HgMo2Te4 in #187; r²SCAN+rVV10; net spin moment: 0.00 μB/atom
FeTi3TaO10 in P42nm; r²SCAN+U; net spin moment: 0.00 μB/atom
NiTi7O16 in P21/m; r²SCAN+U; net spin moment: 0.00 μB/atom
Li11Mg2Ga5Al6O24 in #1; r2SCAN meta-GGA; net spin moment: 0.00 μB/atom
Y4Ni17Ru3 in #189; r2SCAN meta-GGA (remark: the magnetic order is undecided); net spin moment: 0.12 μB/atom
K2NiAs2 in Cmcm; r2SCAN meta-GGA (remark: the magnetic order is undecided); net spin moment: 0.10 μB/atom
Ba2Ag3C8 in R-3m; r²SCAN+rVV10; net spin moment: 0.00 μB/atom
CsLiAl4Sb2Te4 in I-4m2; r²SCAN+rVV10; net spin moment: 0.00 μB/atom